Calculated properties

SevenNet-l3i5 (machine-learned potential) run on ZrTiCoSi2 (I-4m2) finished: Hill-averaged shear modulus GH = 50.18 GPa, modulus of elasticity (Hill average) = 135.1 GPa, C11 = 184.3 GPa, C12 = 144.4 GPa, C13 = 106.1 GPa, C33 = 240.8 GPa
PET-OMat-S (machine-learned potential) run on intermetallic Ir2Cu5 (R-3m) finished: Hill-averaged shear modulus GH = 79.40 GPa, modulus of elasticity (Hill average) = 208.0 GPa, C11 = 337.2 GPa, C12 = 128.7 GPa, C13 = 108.9 GPa, C33 = 281.8 GPa
r²SCAN run on GaAsS4 (I-4), on the lattice of InAsS4 finished: Hill-averaged shear modulus GH = 13.50 GPa, modulus of elasticity (Hill average) = 31.11 GPa, C11 = 31.36 GPa, C12 = -4.29 GPa, C13 = 14.18 GPa
SevenNet-l3i5 (machine-learned potential) run on ScSeS (P-1) finished: Hill-averaged shear modulus GH = 18.24 GPa, modulus of elasticity (Hill average) = 47.50 GPa, VRH Poisson's ratio = 0.302, longitudinal sound speed in the polycrystalline material = 4.055 km/s, transverse acoustic velocity vT in polycrystalline form = 2.159 km/s, Debye temperature derived from elastic moduli = 256.0 K
PET-OMAD-S (machine-learned potential) run on scandium zirconium indium carbide (Sc3ZrIn2C2) (P-3m1) finished: Hill-averaged shear modulus GH = 54.14 GPa, modulus of elasticity (Hill average) = 134.1 GPa, C11 = 173.0 GPa, C12 = 55.76 GPa, C13 = 36.10 GPa, C33 = 167.6 GPa
PET-OMat-S (machine-learned potential) run on Pb7SSe4Te2 (R-3m) finished: Hill-averaged shear modulus GH = 21.75 GPa, modulus of elasticity (Hill average) = 55.97 GPa, C11 = 71.28 GPa, C12 = 25.29 GPa, C13 = 35.05 GPa, C33 = 60.65 GPa
PBEsol run on Al2Te3 (Imm2), on the lattice of Ga2Te3 finished: Hill-averaged shear modulus GH = 18.30 GPa, modulus of elasticity (Hill average) = 45.83 GPa, VRH Poisson's ratio = 0.252, longitudinal sound speed in the polycrystalline material = 3.414 km/s, transverse acoustic velocity vT in polycrystalline form = 1.965 km/s
SevenNet-l3i5 (machine-learned potential) run on intermetallic Hf3NbFe4 (P4/mmm) finished: Hill-averaged shear modulus GH = 32.81 GPa, modulus of elasticity (Hill average) = 92.95 GPa, C11 = 259.4 GPa, C12 = 145.8 GPa, C13 = 153.1 GPa, C33 = 251.9 GPa